DFT results

Calculations on monoclinic gallium oxide(100) (12.1-Å-thick slab) with rSCAN yield an ionisation energy of 7.49 eV.
With DFT-LDA, we obtain for AlGa2PAs2(010) in Imm2, no. 44 (17.8-Å-thick slab) an ionisation energy of 5.24 eV.
Calculations on GaIn3Te4(100) in I-42m, no. 121 (4.1-Å-thick slab) with GGA-PBE yield an ionisation energy of 4.94 eV.
Calculations on orthorhombic perovskite strontium hafnate(100) in Pnma, no. 62 (8.7-Å-thick slab) with r²SCAN yield an ionisation energy of 6.04 eV.
Calculations on a 2D form of Si3H (Br substitution at the outermost H sites) with GGA-PBEsol yield an ionisation energy of 5.07 eV.
Calculations on wurtzite magnesium telluride(10-10) in P63mc, no. 186 (8.0-Å-thick slab) with DFT-LDA yield an ionisation energy of 6.18 eV.
Calculations on a 2D form of ZnSn3O4 in Amm2, no. 38 (1L) with PBE+D3(BJ) (remark: doubtful) yield an ionisation energy of 5.25 eV.
Calculations on zirconium titanate(100) in Pmma, no. 51 (5.8-Å-thick slab) with LDA+U yield an ionisation energy of 6.59 eV.